Q: What does PBEsol give for Np1 Pd7 (Fm-3m, #225)?
A: The mean atomic volume is 16 Å^3/atom.

Task: estimate the r2SCAN result for α-Mg2C3.
Answer: mean atomic volume 13 Å^3/atom